Computed values

| compound | case | functional | remark | result |
|---|---|---|---|---|
| anatase TiO2 co-doped with 1 Y and 1 Ta on Ti sites per 16 formula units | lowest-energy configuration found, relaxed to zero stress, space group P1, parent anatase axes with a ≤ b, single domain at 0 K and constant strain | r2SCAN+rVV10 with PBEsol's Born charges and ε∞ | this method missed its lab check; seems to include a switch that may be irreversible; the cell is polar, so this may be a frozen ferroelectric's response | permittivity between fields of ±1 MV/cm (along b) 79.8; polarization induced by 1 MV/cm (along b, in the stiffer sense) 4.86 μC/cm²; energy density stored at 1 MV/cm (along b, in the stiffer sense) 2.39 J/cm³; polarization induced by 1 MV/cm (along b, in the softer sense) 9.09 μC/cm²; energy density stored at 1 MV/cm (along b, in the softer sense) 2.79 J/cm³ |
| TiO2 (rutile phase, 8-f.u. supercell, 1 Ti replaced with Ge) | (110) film clamped to the lattice of SnO2, space group P1, the ideal rutile cell's axes a ≤ b, single domain at 0 K and fixed strain | r2SCAN+rVV10 with PBEsol's Born charges and ε∞ | this method missed its lab check; for one orientation of the dopants; the cell is polar, so this may be a frozen ferroelectric's response; undoped rutile TiO2 comes out much too soft | permittivity between fields of ±1 MV/cm (normal to the film) 68.2; polarization induced by 1 MV/cm (normal to the film, in the stiffer sense) 5.50 μC/cm²; energy density stored at 1 MV/cm (normal to the film, in the stiffer sense) 2.71 J/cm³ |
| SrTiO3 (perovskite, 8 f.u. cell, 1 Sn in place of Ti) | stress-free, space group R3, pseudocubic axes a ≤ b ≤ c, single domain at 0 K and fixed strain | LDA | the same calculation in r2SCAN+rVV10 missed its lab check; seems to include a switch that may be irreversible; the cell is polar, so this may be a frozen ferroelectric's response; omits the quantum motion that keeps real SrTiO3 non-polar | permittivity between fields of ±1 MV/cm (along c) 182; polarization induced by 1 MV/cm (along c, in the stiffer sense) 9.80 μC/cm²; energy density stored at 1 MV/cm (along c, in the stiffer sense) 3.92 J/cm³; polarization induced by 1 MV/cm (along c, in the softer sense) 22.34 μC/cm²; energy density stored at 1 MV/cm (along c, in the softer sense) 4.02 J/cm³ |
| anatase TiO2 co-doped with 2 Al and 2 Sb on Ti sites per 8 formula units | lowest-energy arrangement identified, zero stress, space group C2/m, ideal anatase setting with a ≤ b, monodomain, clamped (constant-strain) response at 0 K | LDA | the same calculation in r2SCAN+rVV10 missed its lab check | permittivity between fields of ±1 MV/cm (along b) 27.8; polarization induced by 1 MV/cm (along b) 2.38 μC/cm²; energy density stored at 1 MV/cm (along b) 1.18 J/cm³ |
| SrTiO3/LaAlO3 superlattice (perovskite structure, (111) orientation) | stress-free I-4 phase, 1/1 cation-plane repeat, pseudocubic a ≤ b ≤ c, monodomain, clamped (constant strain) at 0 K | PBEsol | the same calculation in r2SCAN+rVV10 missed its lab check; its symmetry isn't settled; omits the quantum motion that keeps real SrTiO3 non-polar | permittivity between fields of ±1 MV/cm (normal to the layers) 53.1; polarization induced by 1 MV/cm (normal to the layers, in the stiffer sense) 4.56 μC/cm²; energy density stored at 1 MV/cm (normal to the layers, in the stiffer sense) 1.90 J/cm³; polarization induced by 1 MV/cm (normal to the layers, in the softer sense) 4.66 μC/cm²; energy density stored at 1 MV/cm (normal to the layers, in the softer sense) 2.04 J/cm³ |
| superlattice built from repeated rutile TiO2/ZrO2 (001) bilayers | 3 and 3 cation planes in turn, stress-free, space group Amm2, the ideal rutile cell's axes a ≤ b, single domain at 0 K and fixed strain | LDA | the same calculation in r2SCAN+rVV10 missed its lab check; the cell is polar, so this may be a frozen ferroelectric's response; undoped rutile TiO2 comes out much too soft | permittivity between fields of ±1 MV/cm (normal to the layers) 67.4; polarization induced by 1 MV/cm (normal to the layers) 5.88 μC/cm²; energy density stored at 1 MV/cm (normal to the layers) 2.90 J/cm³ |
| 8-formula-unit CaTiO3 perovskite supercell with 2 La substituted for Ca and 2 Ga for Ti | one quasi-random cell, stress-free, space group Pm, pseudocubic axes a ≤ b ≤ c, single domain at 0 K and fixed strain | r2SCAN+rVV10 with PBEsol's Born charges and ε∞ | this method missed its lab check; the perovskite cell's tilts and polarity may come from its cation order; seems to include a switch that may be irreversible; the cell is polar, so this may be a frozen ferroelectric's response; r2SCAN+rVV10 overestimates undoped CaTiO3's permittivity | permittivity between fields of ±1 MV/cm (along b) 124; polarization induced by 1 MV/cm (along b, in the stiffer sense) 8.89 μC/cm²; energy density stored at 1 MV/cm (along b, in the stiffer sense) 3.44 J/cm³; polarization induced by 1 MV/cm (along b, in the softer sense) 12.84 μC/cm²; energy density stored at 1 MV/cm (along b, in the softer sense) 4.23 J/cm³ |
| rutile TiO2 with 2 Ga for Ti and 1 O vacancy in 8 formula units | lowest arrangement found, (101) film clamped to the lattice of SnO2, space group P1, the ideal rutile cell's axes, single domain at 0 K and fixed strain | LDA | the same calculation in r2SCAN+rVV10 missed its lab check; for one orientation of the dopants; the cell is polar, so this may be a frozen ferroelectric's response; undoped rutile TiO2 comes out much too soft | permittivity between fields of ±1 MV/cm (normal to the film) 60.9; polarization induced by 1 MV/cm (normal to the film, in the stiffer sense) 4.72 μC/cm²; energy density stored at 1 MV/cm (normal to the film, in the stiffer sense) 2.31 J/cm³ |